{"compound": "ordered MnAl₁.₅Ga₁.₅", "space_group": "C222, #21", "method": "optB86b-vdW", "remark": "doubtful: it includes the strain energy of another functional's geometry", "alloy formation enthalpy from the I4/mmm parent compounds MnAl₃ and MnGa₃ [meV per atom]": -11.56}